Calculated properties

When Cr (bcc, Im-3m) is measured, the mean surface energy is 2.2 J/m². With r2SCAN meta-GGA, we obtain for bcc Cr(310) surface a surface energy of 2.7 J/m2. Calculations on rhombohedral K₆Bi₂O(32̄1̄2) surface (No. 148) with r2SCAN+rVV10 yield a surface energy of 0.3 J/m2. Calculations on hexagonal MgNb₁₂PbSi₄C₆(0001) surface (No. 174) with r2SCAN meta-GGA yield a surface energy of 1.6 J/m2. With r2SCAN meta-GGA, we obtain for the (110) surface of Ca4ScGaAl2O10 (P21/c) a surface energy of 1.4 J/m2. Calculations on ZrNiSn half-Heusler(110) surface (ISPIN = 1) with r2SCAN meta-GGA yield a surface energy of 2.0 J/m2. With r2SCAN+rVV10, we obtain for the (001) surface of Ba2La2ThSb3S2 (I4/mmm) a surface energy of 0.5 J/m2. With r2SCAN meta-GGA, we obtain for monoclinic Zr₄W₃Re₅(001) surface (No. 6) a surface energy of 2.9 J/m2. Calculations on hexagonal Nb₁₂InPbSi₄C₆(112̄0) surface (No. 174) with r2SCAN meta-GGA yield a surface energy of 1.9 J/m2. Calculations on orthorhombic VMo₂N₅(011) surface (No. 63) with r2SCAN+rVV10 yield a surface energy of 0.9 J/m2. Calculations on monoclinic Ca₄ScGa₂AlO₁₀(011) surface (No. 14) with DFT (PBEsol) yield a surface energy of 1.2 J/m2. With r2SCAN meta-GGA, we obtain for orthorhombic YInAl₂O₆(100) surface (No. 26) a surface energy of 1.6 J/m2. Calculations on tetragonal Ag₂PbBeS₄(114) surface (No. 82) with r2SCAN+rVV10 (remark: may be polar) yield a surface energy of 0.6 J/m2. Calculations on the (010) surface of CuI (Cmcm) with r2SCAN+rVV10 yield a surface energy of 0.1 J/m2. Calculations on the (110) surface of Ru2ZnSn (P4/mmm) with r2SCAN+rVV10 yield a surface energy of 1.8 J/m2. Calculations on the (21-34) surface of Ti6TaRu7 (R-3) with r2SCAN meta-GGA yield a surface energy of 2.9 J/m2. With r2SCAN meta-GGA, we obtain for the (001) surface of NaLa(O2)2 (Pc) a surface energy of 0.4 J/m2. Calculations on the (110) surface of CoNi7Si8 (P-1) (no spin) with r2SCAN meta-GGA yield a surface energy of 2.0 J/m2. Calculations on orthorhombic Y₄PoTe₅(031) surface (No. 43) with r2SCAN+rVV10 yield a surface energy of 0.5 J/m2. Calculations on trigonal AlNbTe₂(101̄0) surface (No. 164) with DFT (PBEsol) (remark: perhaps lowered by a distortion) yield a surface energy of 0.3 J/m2. With r2SCAN+rVV10, we obtain for monoclinic Si₂Te₂SeS(111̄) surface (No. 5) a surface energy of 0.5 J/m2. With r2SCAN meta-GGA, we obtain for triclinic Sc₂GeO₅(012) surface (No. 2) a surface energy of 1.3 J/m2. Calculations on the (201) surface of Hf11N15 (C2/m) with r2SCAN meta-GGA yield a surface energy of 1.5 J/m2. With r2SCAN+rVV10, we obtain for triclinic Si₃O₃(PO₄)₂(100) surface (No. 1) (remark: may be polar) a surface energy of 1.6 J/m2. With r2SCAN+rVV10, we obtain for rhombohedral SrYSi₂Te₆(0001) surface (No. 146) a surface energy of 0.1 J/m2. With r2SCAN meta-GGA, we obtain for hexagonal TaNbC₂(101̄0) surface (No. 194) a surface energy of 2.3 J/m2. With r2SCAN+D4, we obtain for triclinic H₂BPO₅(001) surface (No. 1) (remark: may be polar) a surface energy of 0.8 J/m2. With r2SCAN meta-GGA, we obtain for hexagonal MgBe₂N₂(202̄1) surface (No. 194) (remark: may be polar) a surface energy of 1.8 J/m2. Experimentally, TaC (phase not stated) has a mean surface energy of 1.29 J/m² (1373 K). With r2SCAN meta-GGA, we obtain for hexagonal TaC(101̄1) surface (No. 194) a surface energy of 2.6 J/m2. Calculations on the (103) surface of Pd2CuAg (P4/mmm) with r2SCAN+rVV10 yield a surface energy of 1.8 J/m2. With r2SCAN meta-GGA, we obtain for the (311) surface of RhPt6Ge (Fm-3m) a surface energy of 1.8 J/m2. Calculations on tetragonal CaBiO₂Cl(100) surface (No. 107) with r2SCAN+rVV10 yield a surface energy of 1.0 J/m2. Calculations on the (010) surface of RhSnCl5 (P212121) with r2SCAN meta-GGA yield a surface energy of 0.0 J/m2.